Calculated properties

Compound & Symmetry & Theory & Mean atomic volume [Å3/atom] \\
\hline
Mg2In2SeS4 & P-3m1, trigonal & vdW-DF3-opt2 & 23.1 \\